Computed values

When N2* on Mo(110) is calculated with detailed balance with unit sticking on optB88-vdW//rev-vdW-DF2 (remark: the same calculation in rev-vdW-DF2 missed its lab check on binding energies), the base-10 logarithm of the desorption rate constant in s⁻¹ at 200 °C is 0.6, the base-10 logarithm of the desorption rate constant in s⁻¹ at 300 °C is 3.3 and the base-10 logarithm of the desorption rate constant in s⁻¹ at 400 °C is 5.2.
We ran detailed balance with unit sticking on RPBE//rev-vdW-DF2 on WOCl3 on tetragonal WSi2(112) with Si termination (remark: the same calculation in rev-vdW-DF2 missed its lab check on binding energies; the surface itself rearranges; some starts fell apart, so it may be short-lived) and found that its base-10 logarithm of the desorption rate constant in s⁻¹ at 200 °C is 5.7, its base-10 logarithm of the desorption rate constant in s⁻¹ at 300 °C is 8.1 and its base-10 logarithm of the desorption rate constant in s⁻¹ at 400 °C is 9.7.
We ran detailed balance with unit sticking on rev-vdW-DF2 on NiF2 adsorbed on Ni-terminated δ-Ni2Si(100) (axes b < a < c) (remark: this method missed its lab check on binding energies; a pose with a barely broken bond is lower; some starts fell apart, so it may be short-lived) and found that its base-10 logarithm of the desorption rate constant in s⁻¹ at 200 °C is -13.9, its base-10 logarithm of the desorption rate constant in s⁻¹ at 300 °C is -8.6 and its base-10 logarithm of the desorption rate constant in s⁻¹ at 400 °C is -4.9.
When the Si-terminated MoSi2(10-11) slab (hexagonal bulk structure) with MoO2Br2 adsorbed is calculated with detailed balance with unit sticking on rev-vdW-DF2 (remark: this method missed its lab check on binding energies), the base-10 logarithm of the desorption rate constant in s⁻¹ at 200 °C is -17.1, the base-10 logarithm of the desorption rate constant in s⁻¹ at 300 °C is -11.0 and the base-10 logarithm of the desorption rate constant in s⁻¹ at 400 °C is -6.7.
When adsorbed HCHO on Si-terminated Mo5Si3(110) is calculated with detailed balance with unit sticking on rev-vdW-DF2 (remark: this method missed its lab check on binding energies), the base-10 logarithm of the desorption rate constant in s⁻¹ at 200 °C is -1.6, the base-10 logarithm of the desorption rate constant in s⁻¹ at 300 °C is 1.8 and the base-10 logarithm of the desorption rate constant in s⁻¹ at 400 °C is 4.1.
When C2H6 on Hf/N-terminated HfN(100) is calculated with detailed balance with unit sticking on rev-vdW-DF2 (remark: this method missed its lab check on binding energies; the program warned about an electronic state), the base-10 logarithm of the desorption rate constant in s⁻¹ at 200 °C is 11.8, the base-10 logarithm of the desorption rate constant in s⁻¹ at 300 °C is 12.2 and the base-10 logarithm of the desorption rate constant in s⁻¹ at 400 °C is 12.4.
When cyclo-CH(CH2CH3)CH2CH2CH2CH2/CoAl(110) (Al/Co termination) is calculated with detailed balance with unit sticking on r2SCAN+rVV10//rev-vdW-DF2 (remark: the same calculation in rev-vdW-DF2 missed its lab check on binding energies; the slab's lower magnetic state isn't used), the base-10 logarithm of the desorption rate constant in s⁻¹ at 200 °C is 8.2, the base-10 logarithm of the desorption rate constant in s⁻¹ at 300 °C is 9.7 and the base-10 logarithm of the desorption rate constant in s⁻¹ at 400 °C is 10.8.
When the SiCl3N(C(CH3)(NCH3))(CH3) adsorbate on Co–Si-terminated CoSi(100) is calculated with detailed balance with unit sticking on r2SCAN+rVV10//rev-vdW-DF2 (remark: the same calculation in rev-vdW-DF2 missed its lab check on binding energies; a lower, chelated state may have been missed; the slab's lower magnetic state isn't used), the base-10 logarithm of the desorption rate constant in s⁻¹ at 200 °C is 4.2, the base-10 logarithm of the desorption rate constant in s⁻¹ at 300 °C is 6.8 and the base-10 logarithm of the desorption rate constant in s⁻¹ at 400 °C is 8.7.